Simulation summary

In experiments on MgV2O6 (C2/m), the formation enthalpy is -2208.3 kJ/mol, or -2.5431 eV/atom (298 K). According to r2SCAN+rVV10, brannerite-type MgV2O6 in No. 12 has a formation energy of -2.70 eV per atom.
At the r²SCAN level, Cu6MoO8 in No. 200 shows a formation energy of -0.93 eV per atom.
According to r2SCAN+rVV10, Pd4Te3Br4 in P-1 has a formation energy of -0.42 eV per atom.
According to PBEsol, MgZnGe in No. 129 has a formation energy of -0.12 eV per atom.
According to HSE06, NaC5H2O5N3·2H2O in P-1 has a formation energy of -0.50 eV per atom.
At the r²SCAN level, FeCo3Ge in No. 63 shows a formation energy of -0.13 eV per atom.
At the HSE06 level, wurtzite-kesterite Ag2ZnSnS4 shows a formation energy of -0.50 eV per atom.
According to r²SCAN, PtIn31S32 in P1 has a formation energy of -0.66 eV per atom.
At the r²SCAN level, ScGaO3 in No. 221 shows a formation energy of -2.30 eV per atom.
At the r²SCAN level, Y2Mn2Co15 in No. 166 shows a formation energy of -0.11 eV per atom.
At the r²SCAN level, KSr3Sn11ReO16 in No. 1 shows a formation energy of -1.67 eV per atom.
At the r2SCAN+rVV10 level, La2O in No. 123 shows a formation energy of -2.06 eV per atom.
At the r²SCAN level, Sc35CuSb18P18 in No. 156 shows a formation energy of -1.33 eV per atom.
At the r²SCAN level, Sc15IrW16N48 in No. 1 shows a formation energy of -1.03 eV per atom.
At the r²SCAN level, face-centered tetragonal In shows a formation energy of 0.00 eV per atom.
At the r2SCAN+rVV10 level, In24RhAs7Se24 in No. 1 (no spin) shows a formation energy of -0.55 eV per atom.
According to r²SCAN, Ni2Ir in No. 139 has a formation energy of 0.06 eV per atom.
At the r²SCAN level, Th2AsON in No. 156 shows a formation energy of -2.54 eV per atom.
At the r²SCAN level, Ho3Cu7Si4 in No. 12 shows a formation energy of -0.52 eV per atom.
At the r²SCAN level, La2GeS in No. 166 shows a formation energy of -1.71 eV per atom.
At the r²SCAN level, Ta2Be3Al in P63/mmc shows a formation energy of -0.32 eV per atom.
At the r2SCAN+rVV10 level, SrNi2Sb2 in No. 139 (no spin) shows a formation energy of -0.57 eV per atom.
According to r2SCAN+rVV10, LaGeSb in Cmcm has a formation energy of -0.95 eV per atom.
At the HSE06 level, KAg7Ta4Nb4O24 in No. 107 shows a formation energy of -2.08 eV per atom.